Simulation summary

DFT-HSE06 gives RuLuGe (Pnma, No. 62) (geometry optimized at the r²SCAN level, axis convention b < a < c) a Sharvin conductance per unit area through the (001) plane of 0.465 ×10¹⁵ S/m², a Sharvin conductance per unit area through the (100) plane of 0.323 ×10¹⁵ S/m², a Sharvin conductance per unit area through the (010) plane of 0.625 ×10¹⁵ S/m², a Sharvin conductance per unit area through the (110) plane of 0.560 ×10¹⁵ S/m², a Sharvin conductance per unit area through the (101) plane of 0.407 ×10¹⁵ S/m² and a Sharvin conductance per unit area through the (011) plane of 0.605 ×10¹⁵ S/m².
RPBE gives L12 AuCu3 (Pm-3m, No. 221) (remark: not checked against measurements) a Sharvin conductance per unit area through the (001) plane of 0.773 ×10¹⁵ S/m², a Sharvin conductance per unit area through the (110) plane of 0.825 ×10¹⁵ S/m², a Sharvin conductance per unit area through the (111) plane of 0.819 ×10¹⁵ S/m² and a ⟨G/A⟩ in the ballistic limit, averaged over all plane normals of 0.804 ×10¹⁵ S/m².
DFT-r2SCAN gives half-Heusler PtMgSb (cell and coordinates from the r²SCAN meta-GGA) a Sharvin conductance per unit area through the (001) plane of 0.653 ×10¹⁵ S/m², a Sharvin conductance per unit area through the (110) plane of 0.637 ×10¹⁵ S/m² and a Sharvin conductance per unit area through the (111) plane of 0.667 ×10¹⁵ S/m².
DFT-HSE06 predicts that FeB-type NiY (r²SCAN geometry, b < c < a setting) has a Sharvin conductance per unit area through the (111) plane of 0.527 ×10¹⁵ S/m².